Simulation summary

Within r2SCAN, TaTe2 in I4/mmm is found to have a ρ of 9.09 g/cm^3, an energy relative to competing phases of 276 meV atom⁻¹, a cohesive energy of the solid of 4.31 eV atom⁻¹ and a density of states at the Fermi level of 0.53 per eV per atom. Experiment gives TaTe2 (phase not stated) a density of 9.4 g/cm³ (monoclinic).
TiCuAl2 in No. 123 was studied in r2SCAN, where its ρ equals 4.75 g/cm^3, its energy relative to competing phases equals -4 meV atom⁻¹, its cohesive energy of the solid equals 4.35 eV atom⁻¹ and its density of states at the Fermi level equals 0.43 per eV per atom.
Li2PrNdTe4 in No. 10 was studied in r2SCAN, where its ρ equals 5.36 g/cm^3 and its energy relative to competing phases equals 32 meV atom⁻¹.
ScSbO4 in No. 109 was studied in r²SCAN+rVV10, where its ρ equals 5.43 g/cm^3 and its cohesive energy of the solid equals 5.67 eV atom⁻¹.
Within r2SCAN, LaCeO2 in No. 12 is found to have a ρ of 6.55 g/cm^3, a cohesive energy of the solid of 6.37 eV atom⁻¹ and a density of states at the Fermi level of 0.765 per eV per atom.
Ni7Ga2O10 in No. 11 was studied in r²SCAN+U, where its ρ equals 6.52 g/cm^3 and its energy relative to competing phases equals 26 meV atom⁻¹.
VBO4 in I-4 was studied in r²SCAN+U, where its ρ equals 2.50 g/cm^3 and its energy relative to competing phases equals 17 meV atom⁻¹.
Within r2SCAN, Ag2CuPO4 in No. 1 (without spin polarization) is found to have a ρ of 6.08 g/cm^3 and a cohesive energy of the solid of 4.29 eV atom⁻¹.
LaCoGe2 in Cmcm was studied in r2SCAN, where its ρ equals 7.34 g/cm^3, its energy relative to competing phases equals -22 meV atom⁻¹, its cohesive energy of the solid equals 4.76 eV atom⁻¹ and its density of states at the Fermi level equals 0.34 per eV per atom.
Within r2SCAN, MgCo10Zn4Si5 in No. 87 is found to have a ρ of 7.73 g/cm^3, an energy relative to competing phases of 42 meV atom⁻¹, a cohesive energy of the solid of 4.15 eV atom⁻¹ and a density of states at the Fermi level of 0.30 per eV per atom.
Within r²SCAN+rVV10, GeTe2 in I-42d is found to have a ρ of 5.36 g/cm^3, an energy relative to competing phases of 25 meV atom⁻¹ and a cohesive energy of the solid of 3.04 eV atom⁻¹.
Rh2Si3Te3 in No. 7 was studied in r²SCAN+rVV10, where its ρ equals 6.62 g/cm^3, its energy relative to competing phases equals 168 meV atom⁻¹ and its cohesive energy of the solid equals 4.49 eV atom⁻¹.